Calculated properties

With LAK, we obtain for Nb$_4$CN$_3$ (#164) a computed band gap of 0.00 eV.

Calculations on Co$_3$Ni$_3$P$_2$As$_4$ (#8) ((010) in-plane biaxial strain of +1.6%, no out-of-plane cell relaxation) with PBEsol yield a computed band gap of 0.00 eV.

With PBEsol, we obtain for Be2RuPt (P4/mmm) (at 2 GPa) a computed band gap of 0.00 eV.

Calculations on ordered ZnS$_{0.4}$Se$_{0.4}$Te$_{0.2}$ (#119) with PBEsol0 yield a computed band gap of 2.75 eV.